First-principles data

CoPd3 [Pm-3m] was studied in BLYP, where its average DOS within approximately ±0.2 eV of the Fermi level equals 1.756 states/eV per atom, its mean carrier speed at the Fermi energy equals 2.207 10⁵ m/s, its spin polarization near the Fermi level equals -74.93 %, its shear modulus (VRH average) equals 45.82 GPa, its aggregate Young's modulus Y (VRH) equals 123.9 GPa and its single-crystal elastic constant C11 equals 174.1 GPa.
Within PBEsol, Ru$_3$SnC [#221] (cell parameters taken from Mn$_3$SnC) is found to have an average DOS within approximately ±0.2 eV of the Fermi level of 0.252 states/eV per atom.
Within LDA, CuIn [R-3m] is found to have an average DOS within approximately ±0.2 eV of the Fermi level of 0.404 states/eV per atom.
HfWO$_4$ [#119] (cell parameters taken from HfTiO$_4$) was studied in RPBE+U, where its average DOS within approximately ±0.2 eV of the Fermi level equals 0.511 states/eV per atom.
Within PBEsol, TiWPtCu [#99] is found to have an average DOS within approximately ±0.2 eV of the Fermi level of 1.089 states/eV per atom and a mean carrier speed at the Fermi energy of 1.989 10⁵ m/s.
rock-salt InAs was studied in PBEsol, where its average DOS within approximately ±0.2 eV of the Fermi level equals 0.606 states/eV per atom and its mean carrier speed at the Fermi energy equals 8.182 10⁵ m/s.
Ge$_2$Ga$_2$Te$_5$ [#164] (+2.4% isotropic strain within the (0001) plane) was studied in rev-vdW-DF2 (remark: doubtful), where its average DOS within approximately ±0.2 eV of the Fermi level equals 0.397 states/eV per atom and its strain energy equals 6.557 meV per atom.
MnTe [P63/mmc] was studied in PW91 (remark: doubtful), where its average DOS within approximately ±0.2 eV of the Fermi level equals 0.282 states/eV per atom.
Within LDA+SOC, tetragonal Pt$_2$Si (+2.4% isotropic strain within the (110) plane) is found to have an average DOS within approximately ±0.2 eV of the Fermi level of 0.261 states/eV per atom and a mean carrier speed at the Fermi energy of 9.676 10⁵ m/s.
Within LDA, Co$_4$TiAl$_3$ [#229] is found to have an average DOS within approximately ±0.2 eV of the Fermi level of 0.555 states/eV per atom and a largest atomic spin magnetic moment of 0.000 Bohr magnetons.
TaReS$_4$ [#187] was studied in LDA, where its average DOS within approximately ±0.2 eV of the Fermi level equals 0.736 states/eV per atom.
WP [#109] (+2% axial strain in the [100] direction) was studied in PBE, where its average DOS within approximately ±0.2 eV of the Fermi level equals 0.519 states/eV per atom and its mean carrier speed at the Fermi energy equals 4.895 10⁵ m/s.
Fe$_7$Mo [#229] was studied in PBEsol (remark: doubtful), where its average DOS within approximately ±0.2 eV of the Fermi level equals 0.668 states/eV per atom, its spin polarization near the Fermi level equals 10.81 % and its largest atomic spin magnetic moment equals 2.365 Bohr magnetons.
A two-dimensional (2D) nanosheet of MoReSe$_4$ was studied in PBE, where its average DOS within approximately ±0.2 eV of the Fermi level equals 0.470 states/eV per atom.
TiNbRuAl [#216] was studied in rev-vdW-DF2, where its average DOS within approximately ±0.2 eV of the Fermi level equals 1.336 states/eV per atom and its mean carrier speed at the Fermi energy equals 2.450 10⁵ m/s.
Within LDA, α-Pd3Mg [I4/mmm] is found to have an average DOS within approximately ±0.2 eV of the Fermi level of 0.887 states/eV per atom.